Q: What does HSE give for a (010)-oriented film of MgBaF4 (thickness: approx. 7 Å)?
A: The electron affinity is 1.1 eV.

Q: What does GGA-PBEsol give for a (100)-oriented tetragonal HgFr2F2Cl2 surface (No. 139) (5.0 Å thick film)?
A: The electron affinity is 2.8 eV.

Q: What does HSE give for the (100) surface of EuAu2Ge2 (I4/mmm) (6.6 Å film)?
A: The density of states within about 0.2 eV of the Fermi level is 0.468 states/eV per atom, the spin polarisation near the Fermi level is -20.49 % and the largest spin moment on one atom is 7.003 μB.

Q: What does HSE give for the (010) surface of Ba3In2Bi4 (C2/m) (4.9 Å film) (remark: doubtful: this k-mesh is coarse for a metal)?
A: The electron affinity is 2.8 eV.

Task: estimate the DFT-LDA result for a (100)-oriented monoclinic Sn2Ag3Au4 surface (No. 12) (8.7 Å thick film) (remark: doubtful: the cells may differ in a second way, such as a distortion that only some of them made, so their differences needn't come from the stated change).
Answer: density of states within about 0.2 eV of the Fermi level 0.272 states/eV per atom

Task: estimate the GGA-PBEsol result for the neutral point defect V_Sc (site 2 of 3) in tetragonal Sc5YN6 (No. 123) (simulation box of 48 atoms) (remark: doubtful).
Answer: net spin moment of the cell 0.486 μB and largest spin moment on one atom 0.076 μB

Q: What does r²SCAN give for the (10-10) surface of CdSn3Se4 (R-3m) (3.6 Å film)?
A: The mean distance to the nearest neighbour is 2.657 Å, the distance between the film's outermost nuclei is 3.585 Å and the shortest distance between two atoms is 2.498 Å.

Q: What does HSE12s give for a neutral Tl-on-Ca antisite in CaTl3 (Pm-3m) (32-atom cell)?
A: The density of states within about 0.4 eV of the Fermi level is 0.452 states/eV per atom.

Task: estimate the GGA-PBEsol result for orthorhombic Mo3Ti2Si3 (No. 72).
Answer: elastic Debye temperature 571.8 K

Task: estimate the GGA-PBEsol result for a (100)-oriented tetragonal Ir2LaGeSi surface (No. 107) (4.1 Å thick film).
Answer: density of states within about 0.2 eV of the Fermi level 0.517 states/eV per atom

Task: estimate the SG4 result for rhombohedral PtSe (No. 166).
Answer: density of states within about 0.4 eV of the Fermi level 0.511 states/eV per atom

Task: estimate the optPBE-vdW result for Ag substituting for Ru in RuSn2 (I4/mcm) (1 in 8).
Answer: density of states within about 0.4 eV of the Fermi level 0.539 states/eV per atom

Q: What does HSE give for orthorhombic AlGaAsSb (No. 26)?
A: The computed band gap is 0.9 eV.

Task: estimate the r²SCAN+D3(BJ) result for a 2D sheet of orthorhombic MoWS4 (No. 35) (layer number N = 1).
Answer: cleavage energy 0.4 J/m²

Task: estimate the GGA-PBEsol result for the neutral point defect V_Ba (site 1 of 2) in trigonal InBa3Sb2O9 (No. 164) (simulation box of 45 atoms).
Answer: density of states within about 0.4 eV of the Fermi level 0.034 states/eV per atom

Q: What does r²SCAN+D3(BJ) give for a 2D sheet of monoclinic VTi2Hf2Se10 (No. 12) (2 layers thick)?
A: The density of states within about 0.2 eV of the Fermi level is 0.263 states/eV per atom, the spin polarisation near the Fermi level is 60.75 % and the largest spin moment on one atom is 1.443 μB.